First-principles data

InS, I substituting for S in a sheet, 1 in 18 / PBE+D3(BJ) (remark: doubtful) / workfunction 4.17 eV
GaIn2P3(010) surface [No. 44], film 12.1 angstroms in thickness / HSE06@PBE / ionization energy 5.48 eV